Calculated properties

## low-density non-crystalline InGaZnO₄ (mass density 5.24 g/cm³), In atom (bonded to 5 O; 2.79 Å from the defect) at interstitial H (charge -1; as H on metal; nearest metals In at 1.8 Å, In at 2.8 Å, Ga at 3.0 Å, Zn at 3.2 Å and In at 3.3 Å)
HSE06 on r2SCAN geometries results
remark: such values missed their lab check, which had only other elements; a learned potential made the glass; usually not the lowest form at this charge; includes a lasting rearrangement of the glass
¹¹⁵In NQCC (C_Q): 238 MHz